Simulation summary

reaction RuO(Cp)* → RuO* + (Cp)* on Ru(10-11)
functional: RPBE//rev-vdW-DF2
remark: DFT didn't follow the whole path
activation barrier from the adsorbed reactant: 0.92 eV

H transfer from Ir(acac)2* to the Ir(211) surface to give Ir(CH3C(O)CC(CH3)O)(acac)* + H*, acac: acetylacetonate
functional: r2SCAN+rVV10//rev-vdW-DF2
remark: the same calculation in rev-vdW-DF2 missed its lab check
activation barrier from the adsorbed reactant: 0.70 eV